Calculated properties

Crystal & Symmetry & Functional & Remark & Alloy formation enthalpy from the I$\bar{4}$ parent compounds K$_2$AgNbO$_4$ and Rb$_2$AgNbO$_4$ [meV/atom] \\
\hline
tetragonal AgKNbO$_4$Rb & I$\bar{4}$ & MACE-MPA-0 (machine-learned potential) & doubtful: the cell and its end members may not have kept one structure & 8.719 \\